First-principles data

Formula & Space group & System & Theory & Remark & Surface energy [J/m²] \\
\hline
Hf4SiN2 & Cmcm & (110) surface & r2SCAN meta-GGA & - & 2.10 \\
ScMo$_{2}$N$_{3}$ & R32, no. 155 & (21$\bar{3}$1) surface plane & r2SCAN meta-GGA & - & 2.73 \\
Ni$_{5}$AlP & P4/mmm, no. 123 & (112) surface plane, no spin & DFT-LDA & - & 2.30 \\
CuNbS$_{3}$ & Pnma, no. 62 & (103) surface plane & r2SCAN meta-GGA & - & 0.27 \\
tetragonal BaNi$_{2}$P$_{4}$ & - & (312) surface plane, no spin & r2SCAN meta-GGA & - & 0.76 \\
CoSeS & P213 & (100) surface & r2SCAN meta-GGA & - & 0.48 \\
Li$_{17}$Mg$_{18}$Ni$_{4}$ & I4/mmm, no. 139 & (001) surface plane & r2SCAN meta-GGA & - & 0.40 \\
RaAg2GeS4 & P3121 & (10-14) surface & r2SCAN+rVV10 & - & 0.59 \\
Ni2In-type Zr$_{2}$Al & - & (21$\bar{3}$0) surface plane & r2SCAN meta-GGA & - & 1.90 \\
Cs3GdF6 & Ia-3 & (100) surface & r2SCAN+rVV10 & perhaps lowered by a distortion & 0.30 \\
LiCaCuAl & F$\bar{4}$3m, no. 216 & (111) surface plane & DFT (PBEsol) & - & 0.67 \\
GdCu$_{5}$In & R$\bar{3}$m, no. 166 & (10$\bar{1}$4) surface plane & r2SCAN meta-GGA & - & 1.47 \\
Sc5Se6S2 & R-3m & (02-21) surface & r2SCAN+rVV10 & - & 0.50 \\
Cs$_{2}$Cd$_{3}$S$_{4}$ & Ibam, no. 72 & (010) surface plane & r2SCAN+rVV10 & - & 0.39 \\
Li$_{3}$Ti$_{3}$Mo$_{4}$Si$_{4}$N$_{16}$ & P3m1, no. 156 & (0001) surface plane & r2SCAN meta-GGA & - & 0.04 \\
ThRu2P2 & P3221 & (10-11) surface & r2SCAN meta-GGA & - & 1.53 \\
ordered Mg$_{0.5}$Cd$_{0.5}$SnAs$_{2}$ & I$\bar{4}$, no. 82 & (110) surface plane & r2SCAN meta-GGA & - & 0.62 \\
TiC$_{53}$ & F$\bar{4}$3m, no. 216 & (111) surface plane & r2SCAN meta-GGA & may be polar & 2.82 \\
Ca3Cd(O2)4 & P2 & (110) surface & r2SCAN meta-GGA & may be polar & 1.10 \\
Mg2InAl3Te4Se4 & P2 & (110) surface & r2SCAN+rVV10 & - & 0.56 \\
CaScHf3N5 & C2/m & (401) surface & r2SCAN meta-GGA & - & 1.58 \\
CuZn2Al & Pmm2 & (001) surface & r2SCAN meta-GGA & - & 0.74 \\
Ti$_{3}$Mo$_{2}$Tc$_{2}$ & R$\bar{3}$m, no. 166 & (02$\bar{2}$1) surface plane & r2SCAN meta-GGA & - & 2.96 \\
TaWB$_{2}$ & Pmc2$_{1}$, no. 26 & (021) surface plane & r2SCAN meta-GGA & - & 3.12 \\
Zr4W3Re5 & Amm2 & (302) surface & r2SCAN meta-GGA & - & 3.01 \\
Nb$_{6}$Ni$_{16}$Ge$_{3}$As$_{4}$ & R$\bar{3}$m, no. 166 & (11$\bar{2}$0) surface plane, no spin & r2SCAN meta-GGA & - & 1.84 \\
Ge2Si & I4/mmm & (101) surface & r2SCAN meta-GGA & - & 1.01 \\
Co$_{14}$Al & P4$_{2}$/mnm, no. 136 & (001) surface plane & r2SCAN meta-GGA & - & 2.17 \\
Re$_{3}$Co & P6$_{3}$/mmc, no. 194 & (30$\bar{3}$1) surface plane & r2SCAN meta-GGA & - & 3.34 \\
Lu2Ir3Al9 & Cmcm & (100) surface & r2SCAN meta-GGA & - & 1.85 \\
Ba4P2S & I-42d & (112) surface & r2SCAN+rVV10 & - & 0.68 \\
ScNb$_{2}$Al$_{3}$ & Cmmm, no. 65 & (131) surface plane & r2SCAN meta-GGA & - & 1.70 \\